[ωB97M-V//ωB97X-D3(BJ)] the gas-phase dissociative ionization e⁻ + PH2(SMe) → PH(SMe) + H⁺ + 2 e⁻ (remark: not checked against measurements): minimum energy thermochemically required for the reaction at 0 K = 16.61 eV
[B2GP-PLYP-D3(BJ)//ωB97X-D3(BJ)] gas-phase reaction e + CH4 → CH3 + H⁺ + 2e (remark: this method's mean absolute error is over its lab check's limit): minimum energy thermochemically required for the reaction at 0 K = 17.94 eV